amorphous Ga-Zn oxide (Ga:Zn = 1:1), Zn atom (bonded to 4 O; 3.16 Å from the defect) at interstitial H (charge -1; as H on metal; nearest metals Zn at 1.7 Å, Zn at 1.7 Å, Zn at 3.2 Å, Ga at 3.3 Å and Ga at 3.3 Å) by LAK on r2SCAN geometries (remark: such values missed their lab check; a learned potential made the glass; usually not the lowest form at this charge) => nuclear quadrupole coupling constant C_Q of ⁶⁷Zn 16.4 MHz
Ga-Zn-O in the amorphous phase (Ga:Zn at. ratio 1:2), Zn atom (bonded to 4 O; 2.74 Å from the defect) at interstitial H (charge -1; as H on metal; nearest metals Zn at 1.7 Å, Zn at 1.7 Å, Zn at 2.6 Å, Ga at 2.7 Å and Zn at 2.7 Å) by LAK on r2SCAN geometries (remark: such values missed their lab check; a learned potential made the glass; usually not the lowest form at this charge) => nuclear quadrupole coupling constant C_Q of ⁶⁷Zn 19.5 MHz
In-Zn-O in the amorphous phase (In:Zn at. ratio 1:3), Zn atom (bonded to 4 O; 3.95 Å from the defect) at an O vacancy holding two H (charge 0; as two H on metals; the missing O was bonded to 3 In and 1 Zn; nearest metals In at 1.7 Å, Zn at 2.3 Å, In at 2.4 Å, In at 2.7 Å and In at 3.6 Å) by LAK on r2SCAN geometries (remark: such values missed their lab check; a learned potential made the glass) => nuclear quadrupole coupling constant C_Q of ⁶⁷Zn 19.7 MHz